formula	symmetry	system	theory	remark	result
Si4O5N2 in the amorphous state	-	reaction Si-N + H2O → Si-OH + H-N of one molecule with one Si-N bond, at one 1.84 Å bond picked for a low transition state and for a low product, with the attacked Si bonded to 3 O and 1 N, and the leaving N to 3 Si at angles of 110° and 142° to the bond	r2SCAN on r2SCAN+rVV10 geometries	not checked against measurements; a learned potential made the glass	energy of the pre-reaction complex relative to the gas-phase molecule and the bare glass -0.02 eV
wurtzite AlN	P63mc	As on Al's site, charge +1, spin 1/2, about Cs symmetry, nucleus: Al with 4 N at 1.88 to 1.90 Å, 7.71 Å from the atom with the most spin, mean of 2 alike	hybrid DFT (HSE06)	this charge is never the stable one	²⁷Al nuclear quadrupole coupling constant (NQCC) 1.76 MHz; quadrupolar asymmetry parameter ηQ 0.74; spin density integrated over the atom's Voronoi cell 0.002 electrons; l = 0 projected spin population in the atom's PAW sphere 0.001 electrons; p-orbital spin population in the atom's PAW sphere 0.001 electrons
Al(C2H5)3* + RuCl2(CO)3* -> Al(C2H5)3Cl* + RuCl(CO)3* on Al-terminated RuAl (100)	-	-	harmonic transition-state theory on RPBE//rev-vdW-DF2	only an estimate, as no saddle converged	log10 k_fwd (s⁻¹ per site, unit coverages) at 200 °C 6.2; log10 k_fwd (s⁻¹ per site, unit coverages) at 300 °C 7.2; log10 k_fwd (s⁻¹ per site, unit coverages) at 400 °C 8.0
carbon	Fd-3m	Pt on a lattice site (PtC), charge +1, 1 unpaired electron	HSE06 (partly with r2SCAN force constants) + T-matrix	not checked against measurements; leaves out scattering by the defect's spin or reorientation; rough, as its electronic state depends on the k-points; the force constants are rough	frequency of resonant phonon scattering 3.7 THz
amorphous indium gallium zinc oxide with an atomic ratio of In:Ga:Zn = 2:3:1	-	O atom (bonded to 2 In and 1 Ga; 3.77 Å from the defect) at an O vacancy holding two H (charge 0; as two H on metals; the missing O was bonded to 2 In, 1 Ga and 1 Zn; nearest metals In at 1.8 Å, Ga at 2.1 Å, Zn at 2.4 Å, In at 2.4 Å and In at 3.4 Å)	HSE06 on r2SCAN geometries	such values missed their lab check; a learned potential made the glass	¹⁷O C_Q 5.63 MHz
reaction Mo(N(CH3)2)2* + O* → Mo(CH3NCH2)(N(CH3)2)* + OH* on Mo(111)	-	-	rev-vdW-DF2	-	TS C···H distance (bond cleavage) 1.48 Å; H-O bond length in the transition state (forming bond) 1.28 Å; magnitude of the imaginary frequency at the transition state in the rigid-slab approximation 1454 cm⁻¹; net Bader charge of the adsorbate at the transition state -1.39 e; zero-point energy contribution to the forward activation barrier -0.17 eV
Si(111) with every atop Si site capped by one H atom	-	ordered monolayer of the alkene C10H20 (Si-H* + R-CH=CH2 → Si-CH2CH2R*, R = octyl), 3.91 molecules per nm², 2 per cell	optB88-vdW on rev-vdW-DF2 geometries	not checked against measurements	grafting energy per molecule from the vapour onto the ungrafted surface (favourable when negative) -2.30 eV
amorphous Ga2O3	-	O atom (of a hydroxyl; neighbours Ga at 1.90 Å (which has 4 O), Ga at 2.15 Å (5 O); H at 0.970 Å; 0.97 Å from the defect) at interstitial H (charge +1; as a hydroxyl; nearest metals Ga at 2.4 Å, Ga at 2.6 Å, Ga at 2.6 Å, Ga at 3.1 Å and Ga at 3.4 Å), 1 eV broadening, energy scale calibrated to ZnO's measured peak	LAK with a full core hole on r2SCAN geometries	not checked against measurements; a learned potential made the glass; includes a lasting rearrangement of the glass	oxygen K-edge photoabsorption cross section at peak 1 of 2 1.77 Mb; σ_abs at O K-edge peak 2 of 2 0.94 Mb
InGaZnO4 in the amorphous state	-	O atom (bonded to 2 In, 1 Ga and 1 Zn; 2.62 Å from the defect) at interstitial H (charge -1; as a hydroxyl; nearest metals Zn at 2.4 Å, Ga at 2.4 Å, Zn at 2.5 Å, In at 2.7 Å and In at 2.8 Å)	HSE06 on r2SCAN geometries	such values missed their lab check; a learned potential made the glass; metals trap two of the electrons, and in HSE06 such forms are almost never as stable as charge +1	¹⁷O C_Q 2.86 MHz
gas-phase dissociation InMe2(SiH3) → InMe2 + SiH3	-	-	B2GP-PLYP-D3(BJ)//ωB97X-D3(BJ)	not checked against measurements	bond dissociation energy at 0 K 2.65 eV
Hf in place of one Al atom in the top plane of the Al/Co-terminated CoAl(110) surface	-	-	rev-vdW-DF2	-	signed vertical distance of Hf above the clean slab's top atoms 0.15 Å; Δr(Hf) relative to the lattice site 0.15 Å; d_min(Hf–Co) 2.53 Å; d_min(Hf–Al) 2.90 Å; Bader net atomic charge Q(Hf) 1.19 e; greatest distance moved by a host atom 0.09 Å
a-Al2O3 (7.2 OH/nm²)	-	reaction OH* + nPrCOOH → C4H7O2* + H2O (nPrCOOH = butanoic acid), 1.11 nm² cell	r2SCAN+rVV10	one patch of a glass that a learned potential made; the slab has a lower form	Bader charge on the reacting Al atom in the transition state 2.59 e; Bader charge on the reacting H atom in the transition state 0.65 e